DFT results

When P63mc AlN(0001)A on P63/mmc WS2(0001) is calculated with r2SCAN+rVV10, the work of separation is 0.73 J/m², the shortest distance across is 2.57 Å and the interface dipole is 0.24 eV.
When P63/mmc BN(0001) on R3m GeTe(11-20) is calculated with r2SCAN+rVV10, the work of separation is 0.29 J/m², the shortest distance across is 3.57 Å and the interface dipole is -0.25 eV.
We ran r2SCAN+rVV10 on the NiGe(101)/TeO2(110) interface (remark: this method failed a lab check: work of separation) and found that its work of separation is 1.30 J/m².
We ran r2SCAN+rVV10 on P42/n Hf3Ge(110) on Pm-3m HfRu(110) and found that its work of separation is 4.12 J/m², its shortest distance across is 2.50 Å and its contact potential is -0.54 eV.
When C2/m TiO(20-1) on Amm2 BaTiO3(100) is calculated with r2SCAN+rVV10 (remark: this method failed a lab check: work of separation), the work of separation is 3.25 J/m².
When Amm2 BaTiO3(010) on F-43m InSb(110) is calculated with r2SCAN+rVV10, the work of separation is 0.59 J/m², the shortest distance across is 2.13 Å and the interface dipole is -0.68 eV.
When the In2O3(110)/SiC(110) [F-43m] interface is calculated with r2SCAN+rVV10, the work of separation is 3.07 J/m², the shortest distance across is 1.48 Å and the interface dipole is -1.37 eV.
When the CuGaSe2(101)/Th3N4(0001) interface is calculated with r2SCAN+rVV10, the work of separation is 0.95 J/m², the shortest distance across is 1.87 Å and the interface dipole is 0.79 eV.
We ran r2SCAN+rVV10 on the BaCl2(100)/Ga2AsP(100) [zincblende (110)] interface and found that its work of separation is 0.41 J/m², its shortest distance across is 2.34 Å and its interface dipole is -0.85 eV.
When the BaMoO3(111)/VNi3(112) interface is calculated with r2SCAN+rVV10, the work of separation is 3.14 J/m², the shortest distance across is 2.26 Å and the contact potential is -1.20 eV.
When Fdd2 Sr3P4(010) on P21/c Pb2O3(10-2) is calculated with r2SCAN+rVV10, the work of separation is 1.75 J/m², the shortest distance across is 1.57 Å and the interface dipole is -1.77 eV.
We ran r2SCAN+rVV10 on the ZnSnAs2(110)/BeTe(110) interface and found that its work of separation is 1.33 J/m², its shortest distance across is 2.21 Å and its interface dipole is 0.05 eV.
When P63/mmc V2AlC(0001) on R-3m Ti8C5(0001) is calculated with r2SCAN+rVV10, the work of separation is 5.47 J/m², the shortest distance across is 1.97 Å and the contact potential is -0.07 eV.
When W5Si3(101) with an In(101) overlayer is calculated with r2SCAN+rVV10, the work of separation is 2.26 J/m², the work of adhesion (at most twice the metal's surface energy) is 1.03 J/m², the contact angle is 0 degrees and the spacing is 1.98 Å.
We ran r2SCAN+rVV10 on baddeleyite-structured HfO2(−111) with a Rh(111) overlayer (remark: this method failed a lab check: a work of adhesion's change between two substrates) and found that its work of separation is 1.47 J/m², its work of adhesion (at most twice the metal's surface energy) is 1.47 J/m² and its contact angle is 117 degrees.
We ran r2SCAN+rVV10 on the CuAlS2(110)/BaMg2As2(0001) interface and found that its work of separation is 0.90 J/m², its shortest distance across is 2.36 Å and its interface dipole is 1.74 eV.